First-principles data

## Pb4Ti2Sb2O13 (Imm2, orthorhombic)
LDA results
remark: doubtful
hole mass (harmonic mean over directions): 0.857 m_e

## Zn2NBr (P3m1, trigonal)
vdW-DF-cx results
remark: doubtful: the gap is so narrow that the bands may be inverted
hole mass (harmonic mean over directions): 0.136 m_e

## elpasolite Cs2NaLuCl6 (Fm-3m)
GGA-PBEsol results
remark: doubtful
hole mass (harmonic mean over directions): 1.728 m_e

## ordered In0.5Sc0.5N (P3m1, trigonal)
r²SCAN+rVV10 results
hole mass (harmonic mean over directions): 0.424 m_e

## ordered LaCl1.5Br1.5 (Pm, monoclinic)
WC results
remark: doubtful
hole mass (harmonic mean over directions): 0.896 m_e

## B3N2P (Cm, monoclinic), uniaxially strained by -2.4% along [010]
GGA-PBEsol results
remark: doubtful
hole mass (harmonic mean over directions): 0.355 m_e

## Mg3Al2O6 (R3m, rhombohedral), (0001) in-plane biaxial strain of +0.8%
PBE+D3 results
remark: doubtful
hole mass (harmonic mean over directions): 2.518 m_e

## LaYNb2O8 (C2, monoclinic)
GGA-PBEsol results
hole mass (harmonic mean over directions): 1.797 m_e

## ordered In0.4Ga0.4Al0.2P (R3m, rhombohedral), -3.6% (0001) biaxial strain, out-of-plane dimension fixed
r²SCAN+rVV10 results
hole mass (harmonic mean over directions): 0.319 m_e

## KNaGeF6 (F-43m, cubic)
GGA-PBEsol results
remark: doubtful
hole mass (harmonic mean over directions): 4.517 m_e

## kyanite (Al2SiO5), P = 1.5 GPa
r²SCAN results
hole mass (harmonic mean over directions): 2.370 m_e

## LaSc3O6 (P3m1, trigonal)
GGA-PBE results
hole mass (harmonic mean over directions): 1.427 m_e

## KBiTi2O6 (P4/mmm, tetragonal), P = 2.5 GPa
GGA-PBEsol results
remark: doubtful
hole mass (harmonic mean over directions): 1.508 m_e

## Li2NbBiO6 (R3, rhombohedral)
GGA-PBEsol results
hole mass (harmonic mean over directions): 2.104 m_e

## La2FeAlO6 (Fm-3m, cubic)
r²SCAN results
remark: doubtful
hole mass (harmonic mean over directions): 1.926 m_e

## perovskite CdSnO3
GGA-PBE results
hole mass (harmonic mean over directions): 1.983 m_e

## BaFCl (P4/nmm), +0.75% biaxial strain in the (001) plane
GGA-PBEsol results
hole mass (harmonic mean over directions): 1.444 m_e
energy relative to the unstrained cell: 0.346 meV/atom
mean in-plane stress, positive in tension: 0.446 GPa

## SnGeSi2O8 (Pmmm)
GGA-PBE results
hole mass (harmonic mean over directions): 1.448 m_e

## ordered Ga0.75Al0.25N (Pm, monoclinic)
GGA-PBE results
hole mass (harmonic mean over directions): 0.557 m_e

## LiCu3Al4O8 (C2, monoclinic)
GGA-PBEsol results
remark: doubtful
hole mass (harmonic mean over directions): 6.546 m_e

## ordered Cs0.5Rb0.5Cl0.75Br0.25 (P4mm, tetragonal)
PBE+D4 results
remark: doubtful
hole mass (harmonic mean over directions): 1.790 m_e

## ordered AlTe0.5Se0.5 (P3m1, trigonal)
rev-vdW-DF2 results
hole mass (harmonic mean over directions): 0.326 m_e

## Cu3SbS4 (I-43m, cubic)
rSCAN results
hole mass (harmonic mean over directions): 1.493 m_e

## Au2BiScO4 (P-3m1, trigonal)
vdW-DF-cx results
hole mass (harmonic mean over directions): 1.351 m_e

## ordered Ga0.8Al0.2As (I-4, tetragonal), (001) in-plane biaxial strain of -2.4%
WC results
hole mass (harmonic mean over directions): 0.102 m_e

## In2Ga2P3As (R3m), +3% uniaxial strain along [0001]
r²SCAN results
hole mass (harmonic mean over directions): 0.150 m_e
energy relative to the unstrained cell: 8.711 meV/atom
uniaxial stress, positive in tension: 3.969 GPa

## BaMgTe2O7 (Ama2, orthorhombic), uniaxially strained by -3% along [100]
LAK results
remark: doubtful
hole mass (harmonic mean over directions): 1.534 m_e

## Pb4Nb2O9 (P-3m1, trigonal), P = 2 GPa
GGA-PBE results
hole mass (harmonic mean over directions): 1.609 m_e

## Na2CdSe2O6 (R-3m)
GGA-PBE results
hole mass (harmonic mean over directions): 4.798 m_e

## Zn6SSe5 (R3, rhombohedral)
BLYP results
hole mass (harmonic mean over directions): 0.303 m_e

## AgLiNb2O6 (R3, rhombohedral)
GGA-PBE results
remark: doubtful
hole mass (harmonic mean over directions): 1.938 m_e

## BiFe2AlO6 (R3, rhombohedral), (0001) in-plane biaxial strain of -2.4%
revPBE results
hole mass (harmonic mean over directions): 1.742 m_e
largest spin moment on one atom: 3.814 μB